N-site-doped GaN (P63mc, [Sb]/([Sb]+[N]) = 6.25%, N_Sb = 2.7×10²¹ cm⁻³), neutral dopants in a periodic supercell, undoped r2SCAN lattice parameters, without SOC | LAK on r2SCAN geometries (remark: not checked against measurements; the valence band edge is ill-defined) | calculated mean energy of the Sb p level in the gap (above the valence band edge): 0.43 eV | calculated bottom of the Sb p level in the gap (above the valence band edge): -0.52 eV | calculated top of the Sb p level in the gap (above the valence band edge): 0.93 eV | filling of the Sb p level in the gap: 100 % | share on Sb of the Sb p level in the gap: 38 %